Compound & Space group & Case & Theory & Remark & Surface energy [J/m2] \\
\hline
TaHf$_{2}$O$_{2}$N & #38 & (0 1 0) face & r²SCAN & - & 2.20 \\
In$_{7}$ZnPd$_{6}$Rh$_{2}$ & #227 & (3 3 1) face & r²SCAN+rVV10 & - & 1.36 \\
Cs2TeO4 & Pnma & (111) surface & r²SCAN+rVV10 & - & 0.34 \\
SnZn$_{2}$GeAs$_{4}$ & #82 & (1 0 0) face & r²SCAN & - & 0.73 \\
Sn$_{2}$Rb$_{2}$O$_{3}$ & #199 & (2 1 0) face & r²SCAN & - & 0.51 \\
CaCu2ZrO4 & P2/c & (001) surface & r²SCAN & - & 0.70 \\
Mg2RhGa & Fm-3m & (111) surface & r²SCAN+rVV10 & perhaps lowered by a distortion & 1.02 \\
Ti$_{8}$Al$_{3}$N$_{7}$ & #166 & (01$\bar{1}$8) face & r²SCAN & - & 2.11 \\
Pb$_{2}$Te$_{3}$ & #15 & (1 1 1) face & r²SCAN+rVV10 & - & 0.40 \\
Zn$_{2}$Li$_{6}$P & #164 & (0001) face & r²SCAN & - & 0.62 \\
Sn$_{11}$HfCa$_{18}$O$_{42}$ & #1 & (1 0 0) face & r²SCAN & - & 0.97 \\
SrLiAs & #194 & (10$\bar{1}$2) face & r²SCAN+rVV10 & - & 0.89 \\
ZnCd$_{2}$O$_{3}$ & #44 & (1 0 1) face & r²SCAN & - & 1.17 \\
AlOsRu$_{6}$Ti$_{6}$ & #148 & (8$\bar{3}$$\bar{5}$2) face & r²SCAN & - & 3.04 \\
CsCu6 & P-3m1 & (0001) surface & r²SCAN+rVV10 & - & 0.11 \\
CaNaSbO$_{4}$ & #91 & (1 0 0) face & r²SCAN & - & 1.04 \\
Ga$_{4}$AuNa$_{3}$Si$_{8}$O$_{24}$ & #3 & (1 2 1) face & r²SCAN & - & 1.10 \\
MnP-type tungsten phosphide & - & (0 1 1) face & r²SCAN & - & 1.72 \\
β-tungsten monoboride & #63 & (1 3 0) face & r²SCAN & - & 2.55 \\
Sn$_{2}$TlMg$_{2}$As$_{5}$ & #21 & (1 0 0) face & r²SCAN+rVV10 & - & 0.56 \\
MgCa$_{2}$TeO$_{6}$ & #14 & (1 0 0) face & r²SCAN & - & 1.50 \\
Rh2InAl & P4/mmm & (001) surface & r²SCAN & - & 1.57 \\
PdXe35 & P-6m2 & (11-21) surface & r²SCAN+rVV10 & - & 0.02 \\
Mn3AlI7 & R-3 & (01-12) surface & r²SCAN+U+rVV10 & - & 0.20 \\
CuLuSe$_{2}$ & #156 & (11$\bar{2}$0) face & r²SCAN & - & 0.68 \\
NiPd5 & P4/mmm & (103) surface & r²SCAN & - & 1.73 \\
GaCsSe$_{2}$-mC64 & #15 & (1 1 0) face & r²SCAN+rVV10 & - & 0.40 \\
Pb11GdSbTe17 & P1 & (1-10) surface & r²SCAN+rVV10 & - & 0.39 \\
LuSc2Ge3 & Cmcm & (113) surface & r²SCAN & - & 1.07 \\
ScCsO$_{2}$ & #166 & (0001) face & r²SCAN+rVV10 & may be polar & 2.22 \\
Li$_{7}$AsO$_{2}$ & #227 & (2 1 0) face & r²SCAN & perhaps lowered by a distortion & 0.45 \\
Mo3N2 & P63/mmc & (10-13) surface & r²SCAN & - & 2.79 \\